Calculations on gaseous RuHCl (name: chlorohydridoruthenium) with ωB97M-V//ωB97X-D3(BJ) (remark: a ground state's spin is unsure) yield a Ru 4d share of the orbital emptied by vertical ionization of 100 % and a root-mean-square radius of the orbital emptied by vertical ionization of 1.0 Å.
With harmonic transition-state theory on r²SCAN+rVV10//rev-vdW-DF2, we obtain for the reaction Ru(EtCp)(dmpd)* + H* → Ru(EtCp)* + Hdmpd* on Ru(0001) (Hdmpd: 2,4-dimethyl-1,3-pentadiene, dmpd: 2,4-dimethylpentadienyl) (remark: the same calculation in rev-vdW-DF2 missed its lab check on barriers; an adsorbed state has a lower form, perhaps behind a barrier; the path may rise further; only an estimate, as no saddle converged) a log10 of the forward rate constant in s⁻¹ (200 °C, per site at unit coverages) of 0.9, a log10 of the forward rate constant in s⁻¹ (300 °C, per site at unit coverages) of 2.8 and a log10 of the forward rate constant in s⁻¹ (400 °C, per site at unit coverages) of 4.2.